Simulation summary

[GGA-PBE] CdI2-type platinum(IV) selenide, two-dimensional (2D) nanosheet, 1 layer: conduction band minimum below the vacuum level = 4.3 eV